Calculations on ScSbTe3 (P2/m) with MACE-MPA-0+D3(BJ) (machine-learned potential) yield a compression modulus of 28 GPa.
Calculations on rock-salt aluminum nitride with LDA yield a compression modulus of 267 GPa. Experimentally, it has a bulk modulus of 221 GPa (rock-salt, high-pressure phase, zero-pressure value, energy-dispersive XRD).
With PBE, we obtain for GeAs3 (Im-3m) a compression modulus of 75 GPa.
Calculations on YGaO3 (R32) with PBEsol yield a compression modulus of 173 GPa.